{"formula": "Rb2Pb2H5Br", "sg": "P4/mmm", "xc": "PBE+D3", "ΔEf [eV/atom]": -0.2}